{"compound": "monoclinic Ba2Mg2PBiO", "space_group": "Cm", "method": "SG4", "average electron effective mass [m₀]": 0.28}
{"compound": "C6H4Br2O2Te", "space_group": "Pc", "method": "rVV10", "average electron effective mass [m₀]": 1.60}